{"formula": "amorphous InGaZnO4", "case": "Ga atom (bonded to 4 O at 1.82 to 1.94 Å), defect-free, quenched sample 4", "xc": "r2SCAN meta-GGA", "remark": "such values missed their lab check; a learned potential made the glass", "⁷¹Ga C_Q [MHz]": 24.7, "quadrupole asymmetry parameter η": 0.46}